Calculated properties

We ran rev-vdW-DF2 on subsurface interstitial H under the N-terminated ε-TaN(10-11) surface (1.2 H atoms/nm², most stable site up to 2.15 Å deep) and found that its height of H above the clean surface's top atoms is -1.40 Å, its distance from H to the nearest Ta is 1.91 Å, its distance from H to the nearest N is 2.24 Å and its Bader charge of H is -0.51 e.

When one substitutional hydrogen atom on the molybdenum sublattice 4.6 Å below the hexagonal MoSi2(10-11) surface terminated by silicon (H against the vacancy wall, formation of the vacancy counted) is calculated with rev-vdW-DF2, the height of H above the clean surface's top atoms is -3.54 Å, the displacement of H from the lattice site is 1.37 Å, the distance from H to the nearest Si is 1.71 Å, the Bader charge of H is -0.62 e and the largest displacement of a host atom is 0.15 Å.